DFT results

Formula, System, Method, Remark, "C 1s core ionization energy (relative to the vacuum level of the surface with no adsorbate, calibrated using one experimental peak) [eV]"
(101)-oriented α-cristobalite SiO2 with surface concentrations of 2.4 × 10¹⁴ OSi(CH3)3/cm² and 2.4 × 10¹⁴ OH/cm², "C atom (in a molecule with no bond to the surface; bonded to 2 H, N and C; one of 8 alike) of intact adsorbed Hf(NEt2)4, adsorbed at an areal density of 0.61/nm²", PBEsol ΔSCF on r2SCAN+rVV10 geometries, "its lab check passed, but had no case like this; one of several forms of this termination", 289.97